DFT (r2SCAN) gives TiK2Br4Cl2 in I4/mmm, tetragonal a V/N of 29.8 Å^3/atom. CHGNet 0.3.0 (machine-learned potential) predicts that B5PAsSb3 in R3m, rhombohedral (-0.75% biaxial strain in the (10-10) plane) has a V/N of 15.9 Å^3/atom. DFT (r2SCAN) predicts that ScGaAlN3 in I4mm has a V/N of 9.8 Å^3/atom. DFT (PBEsol) predicts that Ge3Sn in P-6m2 has a V/N of 25.7 Å^3/atom. DFT (PBEsol) gives TiNbGe2As2 in P4mm a V/N of 16.4 Å^3/atom. DFT (r2SCAN) predicts that SrPtGeSi2 in Fmm2 has a V/N of 19.2 Å^3/atom. r2SCAN+rVV10+SOC predicts that HgPb4S5 in I4, tetragonal has a V/N of 25.2 Å^3/atom. PET-OMat-S (machine-learned potential) gives Pd2AuNi5 in Cmmm, orthorhombic a V/N of 12.9 Å^3/atom. optB88-vdW gives SiW in P4/nmm a V/N of 14.4 Å^3/atom. hybrid DFT (HSE06) gives Ir2Li in Fd-3m, cubic a V/N of 15.7 Å^3/atom. HISS gives VCuO3 in Cmcm, orthorhombic a V/N of 14.2 Å^3/atom. DFT (r2SCAN) predicts that BeRb2O2 in I4/mmm, tetragonal has a V/N of 20.9 Å^3/atom.